First-principles data

hydroxylated (101) surface of α-cristobalite SiO2, 4.9 OH nm⁻², all single silanols, reaction O-GaMe2* + H2O + H2O → O-GaMe(OH)* + CH4 + H2O (co-reactant's ligand exchange; following O-H* + GaMe3 → O-GaMe2* + CH4; the grafted Ga is bonded to one O and one OH of the surface), 1.63 nm² supercell by ωB97M-V//r2SCAN+rVV10 (remark: r2SCAN+rVV10 missed its lab check on barriers) → forward reaction barrier from the adsorbed state 1.38 eV, TS energy vs. separated reactants -0.07 eV, reverse activation barrier measured from the adsorbed final state 1.98 eV
m-ZrO2, complex formed by the zirconium vacancy and an interstitial hydrogen atom, charge -3, C1 symmetry, local vibrational mode: the highest of 2, mainly a stretch of O-H by HSE06 at r2SCAN's lattice (remark: the structure may be metastable in r2SCAN; rough, as the stretch pulls hard on its neighbours) → harmonic vibrational frequency 3486 cm⁻¹
Ta2B (space group I4/mcm), relaxed using the r2SCAN functional by r2SCAN + Boltzmann transport with a constant mean free path (remark: not checked against measurements; the lattice has imaginary phonons at 295 K in one or more functionals) → orbital MR (B ⊥ I, Bλ = 100 T nm, three-axis average) 1.1 %, orbital MR (B ⊥ I, Bλ = 1000 T nm, three-axis average) 30 %, longitudinal orbital MR (three-axis average, field × mean free path = 100 T nm) 0.86 %, longitudinal orbital MR (three-axis average, field × mean free path = 1000 T nm) 23 %
gaseous WF5(OtBu)⁺, doublet, cation of: (tert-butoxo)pentafluorotungsten by ωB97X-D3(BJ) (remark: the ion is at best metastable) → maximum Hirshfeld spin population on a single F atom 0.01, Hirshfeld spin on the OC(CH3)3 fragment 0.96
the product complex of the gas-phase protolysis Cu(Me-amd) + HCl → CuCl + HMe-amd, singlet; HMe-amd: N,N'-dimethylacetamidine, Me-amd: N,N'-dimethylacetamidinate by ωB97X-D3(BJ) → separation of the hydrogen and nitrogen atoms between which the reaction forms a bond 1.00 Å, Mayer bond order for the hydrogen–nitrogen bond established in the course of the reaction 0.98
Ga2NiLu (space group Cmcm), relaxed using the r2SCAN functional, a the shortest axis and b the longest by DFT-r2SCAN → specific Sharvin conductance, (111) plane 0.514 ×10¹⁵ S/m²
Ru adatom on a free-standing h-BN monolayer with a 21.8° 5-7 grain boundary with B-B bonds by HSE06+rVV10 on r2SCAN+rVV10 geometries (remark: not checked against measurements; assumes that the spin changes freely) → through-layer migration barrier for an atom landing on the upper face, relative to its landing site 2.74 eV, through-layer migration barrier for an atom landing on the lower face, relative to its landing site 2.53 eV
hydroxylated hexagonal La2O3(0001), with 10.0 OH per nm², reaction HfCl4 → HfCl3* + Cl*, 1.20 nm² cell, gas at 10 Pa by transition-state theory on rev-vdW-DF2//r2SCAN+rVV10 (remark: this method missed its lab check on sticking probabilities; includes a rearrangement of the surface; other bonds change too; the slab has a lower form; the surface has many forms, and lower ones may exist) → activation energy of the reaction from the adsorbed state, from the local Arrhenius slope at 250 °C 0.69 eV, log10(k/s⁻¹) from the adsorbed state at 250 °C 6.2, log10 of the site-normalised forward rate (s⁻¹) at 250 °C, reverse step neglected 4.1
beta-Si3N4 (space group P63/m), C on Si's site next to Ge on Si's site, charge -2 by DFT-r2SCAN → Bader charge of one N atom 0.6 Å from the defect center -1.69 e, Bader charge of one Si atom 2.3 Å from the defect center 3.10 e, Bader charge of one N atom 2.3 Å from the defect center -1.92 e, Bader charge of one N atom 2.6 Å from the defect center -2.24 e, partial charge q from Bader analysis of one N atom 2.7 Å away from the defect center, the lower in signed value of 2 types there -2.10 e, net Bader charge of one nitrogen atom located 2.7 Å from the center of the defect, for the higher-valued of 2 kinds of site there -1.91 e
amorphous In-Ga-Zn oxide (In:Ga:Zn = 1:3:2), Zn atom (bonded to 5 O and 1 H; to 6 O without the defect; 2.12 Å from the defect) at an O vacancy holding one H (charge +1; as H on metal; the missing O was bonded to 1 Ga and 3 Zn; nearest metals Ga at 1.7 Å, Zn at 2.1 Å, Zn at 2.1 Å, Zn at 2.3 Å and Ga at 3.0 Å) by DFT-r2SCAN (remark: such values missed their lab check; a learned potential made the glass) → ⁶⁷Zn quadrupolar coupling constant C_Q 14.3 MHz, EFG tensor asymmetry 0.76
dissociation of aqueous [AuCl(H2O)] into H⁺ and [AuCl(OH)]⁻ by ωB97M-V/C-PCM//B3LYP-D4 with no outer waters and a literature proton hydration energy (remark: the same calculation in ωB97M-V/SMD missed its lab check) → pKa (25 °C) 5.0
aqueous reaction H3PO4 + Si(OH)3(OSi(OH)2(OSi(OH)3)) → Si(OH)2(OSi(OH)3)(OP(O)(OH)2) + Si(OH)4, purely implicit solvation in pure water, undissociated molecules at 1 M by r2SCAN-D4/SMD//B3LYP-D4 (remark: checked against only a few measurements) → free-energy change ΔG from reactants to products at 25 °C 0.4 kJ mol⁻¹
pair of neutral Ni and Hg atoms in vacuum, for the lowest-energy unrestricted determinant found by scalar-relativistic r2SCAN → excess of α over β electrons at an interatomic distance of 0.35 Å 2, excess of α over β electrons at an interatomic distance of 0.4 Å 2, excess of α over β electrons at an interatomic distance of 0.45 Å 0.00, excess of α over β electrons at an interatomic distance of 0.5 Å 0.00, excess of α over β electrons at an interatomic distance of 0.6 Å 0.00, excess of α over β electrons at an interatomic distance of 0.7 Å 0.00
a 4-atom Fe cluster on graphene, lowest form found, unreacted with the surface by r2SCAN+rVV10 (remark: this method missed its lab check) → average adatom–adatom binding energy per atom of the cluster, isolated-adatom reference (positive = attractive) 1.54 eV, energy required to detach a single atom from the cluster onto the bare surface as an isolated adatom 2.40 eV, formation energy per atom relative to the bulk metal 2.69 eV, average binding energy per atom of the supported cluster, free-atom reference (positive = bound) 2.19 eV, splitting energy into 2-atom + 2-atom adsorbed clusters 3.09 eV
amorphous multicomponent oxide with In, Ga and Zn cations in a mole ratio of 2:2:1, O atom (bonded to 2 In and 1 Zn; 2.28 Å from the defect) at interstitial H (charge -1; as a hydroxyl; nearest metals Ga at 2.3 Å, In at 2.4 Å, In at 2.4 Å, Zn at 2.5 Å and Ga at 2.5 Å) by DFT-r2SCAN (remark: not checked against measurements; a learned potential made the glass; it may ionize in a larger cell; metals trap two of the electrons, and in HSE06 such forms are almost never as stable as charge +1; without the cell's charged background, about 0.2 eV higher per unit of positive charge; with the core hole its sign may differ) → initial-state O 1s core-level shift (CLS) from the mean O binding energy in the defect-free film -0.98 eV, defect-induced initial-state shift in the O 1s binding energy of the same atom -0.10 eV
phosphosilicate glass with one P to eight Si (modelled as Si32P4O74), reaction Si-O + HF → Si-F + H-O of one molecule with one Si-O bond, at one 1.6 Å bond picked as typical, with the attacked Si bonded to 4 O, and the leaving O to 2 Si at an angle of 156° to the bond by r2SCAN+rVV10 (remark: not checked against measurements; the glass is a bond-switching model) → E(pre-reaction complex) − E(empty glass) − E(free molecule) -0.54 eV